Formula  Space group  Theory  Remark  Result
MgCdSe2  Cm  r²SCAN+rVV10 and r²SCAN  signs depend on the cell's orientation  piezoelectric strain constant d11 -5.2 pC/N; piezoelectric strain constant d12 2.5 pC/N; piezoelectric strain constant d13 2.7 pC/N; piezoelectric strain constant d15 -4.5 pC/N; piezoelectric strain constant d24 8.6 pC/N; piezoelectric strain constant d26 4.4 pC/N
TeSe2  P1  r²SCAN+rVV10 and r²SCAN  signs depend on the cell's orientation  piezoelectric strain constant d31 -1.4 pC/N; piezoelectric strain constant d32 0.1 pC/N; piezoelectric strain constant d33 -11.3 pC/N; piezoelectric strain constant d34 -5.1 pC/N; piezoelectric strain constant d35 -133 pC/N; piezoelectric strain constant d36 -40.8 pC/N
La5InTe8  I-4  r²SCAN+rVV10 and r²SCAN  signs depend on the cell's orientation  piezoelectric strain constant d14 -12.1 pC/N; piezoelectric strain constant d15 -5.8 pC/N; piezoelectric strain constant d31 0.6 pC/N; piezoelectric strain constant d36 -12.9 pC/N
SbAsP2  Cm  r²SCAN+rVV10 and r²SCAN  signs depend on the cell's orientation  piezoelectric strain constant d31 9.9 pC/N; piezoelectric strain constant d32 5.8 pC/N; piezoelectric strain constant d33 -29.8 pC/N; piezoelectric strain constant d35 30.9 pC/N
Ba2ZnSe2F2  P-4m2  r2SCAN meta-GGA  signs depend on the cell's orientation  piezoelectric strain constant d15 0.3 pC/N; piezoelectric strain constant d31 -0.5 pC/N
GeV3O9  Cc  r²SCAN+U and HSE06  signs depend on the cell's orientation  piezoelectric strain constant d11 -2.1 pC/N; piezoelectric strain constant d12 1.0 pC/N; piezoelectric strain constant d13 -0.2 pC/N; piezoelectric strain constant d15 -1.0 pC/N; piezoelectric strain constant d24 0.3 pC/N; piezoelectric strain constant d26 0.9 pC/N
NH4V(HPO3)2  Cmc2_1  r²SCAN+U+rVV10 and HSE06  signs depend on the cell's orientation  piezoelectric strain constant d15 15.0 pC/N; piezoelectric strain constant d24 8.2 pC/N; piezoelectric strain constant d31 -0.2 pC/N; piezoelectric strain constant d32 -1.1 pC/N; piezoelectric strain constant d33 6.8 pC/N
Zn(NH3)CO3  Pna21  r²SCAN+rVV10 and r²SCAN  signs depend on the cell's orientation  piezoelectric strain constant d15 -14.4 pC/N; piezoelectric strain constant d24 3.5 pC/N; piezoelectric strain constant d31 -6.8 pC/N; piezoelectric strain constant d32 7.8 pC/N; piezoelectric strain constant d33 -11.3 pC/N
magnesium selenide  R3m  r²SCAN+rVV10 and r²SCAN  signs depend on the cell's orientation  piezoelectric strain constant d15 -9.7 pC/N; piezoelectric strain constant d22 1.3 pC/N; piezoelectric strain constant d31 -4.2 pC/N; piezoelectric strain constant d33 8.7 pC/N
MgCdZn2S4  I-42m  r2SCAN meta-GGA  signs depend on the cell's orientation  piezoelectric strain constant d14 7.4 pC/N; piezoelectric strain constant d36 4.7 pC/N
GdBiO3  Cm  r²SCAN and HSE06  signs depend on the cell's orientation  piezoelectric strain constant d31 -11.6 pC/N; piezoelectric strain constant d32 -9.8 pC/N; piezoelectric strain constant d33 21.8 pC/N; piezoelectric strain constant d35 -15.1 pC/N
La3ScO6  Cmc2_1  r2SCAN meta-GGA  signs depend on the cell's orientation  piezoelectric strain constant d15 7.2 pC/N; piezoelectric strain constant d24 7.7 pC/N; piezoelectric strain constant d31 -1.3 pC/N; piezoelectric strain constant d32 0.3 pC/N; piezoelectric strain constant d33 1.1 pC/N